Computed values

Within r2SCAN, LaAuAl3 intermetallic [I4mm] is found to have a ħω_p,a of 4.3 eV and an ω_p (E ∥ c) of 4.0 eV. Al4(P2S6)3 [C2] was studied in r2SCAN and r2SCAN+rVV10, where its ε(0) equals 9. BaO2 [Pnma] was studied in r2SCAN, where its vibrational free energy at 50 K equals 47 meV per atom, its vibrational free energy at 100 K equals 44 meV per atom, its vibrational free energy at 200 K equals 27 meV per atom, its vibrational free energy at 298 K equals 1 meV per atom, its vibrational free energy at 600 K equals -120 meV per atom and its vibrational free energy at 1000 K equals -337 meV per atom. Ni3VO4(AsO4) [C2/m] was studied in r2SCAN+U, where its Ni rms displacement from equilibrium along a, ⟨u_a²⟩^(1/2), at 298 K equals 0.070 angstrom, its root mean square displacement (RMSD) of Ni along the crystallographic b axis at 298 K equals 0.065 angstrom, its r.m.s. amplitude of thermal vibration of Ni along the c-axis at T = 298 K equals 0.066 angstrom, its V rms displacement from equilibrium along a, ⟨u_a²⟩^(1/2), at 298 K equals 0.058 angstrom, its root mean square displacement (RMSD) of V along the crystallographic b axis at 298 K equals 0.062 angstrom and its r.m.s. amplitude of thermal vibration of V along the c-axis at T = 298 K equals 0.059 angstrom. GeAs4Se8 [F-43m] was studied in HSE06 with spin–orbit coupling, where its electrical conductivity per relaxation time σ/τ of the undoped material at 600 K equals 0.0033 ×10¹⁸ per Ω m s and its electrical conductivity per relaxation time σ/τ of the undoped material at 900 K equals 0.095 ×10¹⁸ per Ω m s. Ba2CaAl2P4 (barium calcium aluminum phosphide) [C2/m] was studied in r2SCAN+rVV10, where its rms vibrational amplitude of barium along a single axis at T = 298 K equals 0.103 angstrom, its rms vibrational amplitude of calcium along a single axis at T = 298 K equals 0.094 angstrom, its rms vibrational amplitude of aluminum along a single axis at T = 298 K equals 0.089 angstrom and its rms vibrational amplitude of phosphorus along a single axis at T = 298 K equals 0.089 angstrom. Within r2SCAN with spin–orbit coupling, p-type conduction in In3VO7 (indium vanadium oxide) [Cmcm] is found to have a thermopower S with 1e+18 carriers/cm³ at 900 K of 831 μV/K, a thermopower S with 1e+19 carriers/cm³ at 900 K of 634 μV/K, a thermopower S with 1e+20 carriers/cm³ at 900 K of 436 μV/K and a thermopower S with 1e+21 carriers/cm³ at 900 K of 241 μV/K. ordered InTe0.5Se0.5 [P-6m2] was studied in r2SCAN with spin–orbit coupling (remark: The undoped crystal's own electrons and holes change the coefficient by 10 μV/K or more up to 10¹⁸ per cm³ at 600 K and up to 10¹⁹ at 900 K, and the second set's often at heavier doping and lower temperature too. Those values, of which some even have their sign reversed, hang on the gap, and on giving electrons and holes the same relaxation time. r2SCAN usually makes a gap too narrow. HSE06 gives these bands a gap of 0.59 eV), where its intrinsic thermopower at 300 K equals -180 μV/K, its intrinsic thermopower at 600 K equals -109 μV/K and its intrinsic thermopower at 900 K equals -83 μV/K.